Simulation summary

Calculations on trigonal Mg2HgP2 (P3m1) with DFT (PBEsol) yield a lowest optical phonon at the zone centre (negative if imaginary) of 92.92 cm⁻¹.
With DFT (r2SCAN), we obtain for rhombohedral ZnB2SiO6 (R-3) a lowest optical phonon at the zone centre (negative if imaginary) of 181.1 cm⁻¹.
Calculations on tetragonal LaCo2B2 (I4/mmm) (-1% equibiaxial strain in (001)) with MACE-MPA-0 (machine-learned potential) yield a lowest optical phonon at the zone centre (negative if imaginary) of 122.3 cm⁻¹.
Calculations on tetragonal CuNbGe (I4/mmm) with DFT (PBEsol) yield a lowest optical phonon at the zone centre (negative if imaginary) of 112.0 cm⁻¹, a resistivity from phonons at 300 K (in the basal plane) of 22.51 μΩ cm, a resistivity from phonons at 300 K (along c) of 24.76 μΩ cm, an electron-phonon coupling constant λ of 0.213 and an electrons' mean free path at 300 K of 12.04 nm.